formula; space group; case; method; remark; result
TiN; Fm-3m, #225; surface step with line direction [011] on the (100) plane, stepped (7 -1 1) surface, 10.4 Å terraces separated by unreconstructed monolayer-high steps, edge termination favored by PBEsol at the middle of the chemical potential range, least coordinated site N with 3 neighbors, 0.5 N atoms per period above the bulk-plus-terrace count; RPBE on rescaled PBEsol geometries; the same calculation in r2SCAN+rVV10 missed its lab check; "step energy per repeat unit at the midpoint of the pure-element chemical potential limits 844 meV; E_step per unit length (μ midway between the pure-element limits) 279.0 meV/Å; step energy per repeat unit under Ti-rich conditions (Δμ_Ti = 0 relative to elemental Ti) 1612 meV; step energy per repeat unit under N-rich conditions (Δμ_N = 0 relative to elemental N) 77 meV"
RuAl; Pm-3m, #221; surface step running in the [011] direction on the (100) facet with aluminum termination, unreconstructed, one layer high, from the vicinal (6 -1 1) surface with terraces 12.6 Å wide, third lowest-energy edge termination in PBEsol at midway chemical potentials, whose least coordinated atom is Al with 7 neighbours, with 1 fewer Al atom per period than the crystal and its terraces would have; DFT-PBEsol; the same calculation in r2SCAN+rVV10 missed its lab check; "step energy per repeat unit at the midpoint of the pure-element chemical potential limits 2303 meV; E_step per unit length (μ midway between the pure-element limits) 546.9 meV/Å; step energy per repeat unit under Ru-rich conditions (Δμ_Ru = 0 relative to elemental Ru) 1689 meV; step energy per repeat unit under Al-rich conditions (Δμ_Al = 0 relative to elemental Al) 2917 meV"
MoSi2; -; step along [1-11] on the (110) surface, C11b structure, unreconstructed, one layer high, from the vicinal (2 1 -1) surface with terraces 5.9 Å wide, lowest-energy edge termination in PBEsol at midway chemical potentials, whose least coordinated atom is Si with 5 neighbours, stoichiometric; RPBE on rescaled PBEsol geometries; the same calculation in r2SCAN+rVV10 missed its lab check; "step formation energy E_step per unit cell along the step 405 meV; step formation energy β per unit length 88.8 meV/Å"
NiSi2; -; close-packed A-step edge (square microfacet) on the (111) face, CaF2-type, no reconstruction, vicinal (223) with 15.4 Å wide terraces ending in a complete Si-Ni-Si trilayer, step one trilayer high, 2nd-lowest-energy edge (PBEsol, mid-range μ), minimum edge CN = 5 on Si, +1 Si per period vs. bulk plus terraces; LDA on rescaled PBEsol geometries; the same calculation in r2SCAN+rVV10 missed its lab check; "step energy per repeat unit at the midpoint of the pure-element chemical potential limits 970 meV; E_step per unit length (μ midway between the pure-element limits) 255.7 meV/Å; step energy per repeat unit under Ni-rich conditions (Δμ_Ni = 0 relative to elemental Ni) 1315 meV; step energy per repeat unit under Si-rich conditions (Δμ_Si = 0 relative to elemental Si) 624 meV"